DFT results

We ran transition-state theory on optB88-vdW//r2SCAN+rVV10 on (cyclopentadienyl)indium adsorbed on a full inhibitor layer of aniline (bound by aniline + OH* → C6H6N* + H2O; 4.5 per nm²) on amorphous Al2O3 with 7.2 OH per nm² (1.11 nm² cell) (remark: not checked against measurements; one patch of a glass that a learned potential made; the slab has a lower form; with estimated vibrations) and found that its log10 of the first-order rate constant for molecular desorption in s⁻¹ at 150 °C is 12.2 and its log10 of the first-order rate constant for molecular desorption in s⁻¹ at 250 °C is 13.0.